kesterite-type Ag2GeS4Zn by the RPA on the bulk modulus (on r2SCAN's orbitals) -> bulk modulus in the random-phase approximation 66 GPa
CsCl-type CsBr (Pm-3m) by the RPA on the bulk modulus (on r2SCAN's orbitals) -> bulk modulus in the random-phase approximation 17 GPa [observed: bulk modulus 15.9 GPa (single crystal, 293 K, from single-crystal elastic constants)]
AlGaTe3 (Cc) by the RPA on the bulk modulus (on r2SCAN's orbitals) -> bulk modulus in the random-phase approximation 31 GPa